First-principles data

r2SCAN predicts that In2AlSb3 (C222) has an E_form of -0.24 eV per atom.
vdW-DF-C09 predicts that rock-salt BiSe has an E_form of -0.20 eV per atom. Experimentally, BiSe (P-3m1) has a formation enthalpy of -48.1 kJ/mol (298.15 K, direct synthesis calorimetry).
MACE-MPA-0 (machine-learned potential) gives Ga2ScAlO6 (P4/mmm) an E_form of -1.70 eV per atom.
PBE predicts that Mn3NiP (P4/mmm) (remark: not the ground state; doubtful: it includes the strain energy of another functional's geometry) has an E_form of 0.28 eV per atom.